Q: What does rev-vdW-DF2 give for N2S2 (P21/c, no. 14)?
A: The net magnetic moment μ is 0.00 μB/atom.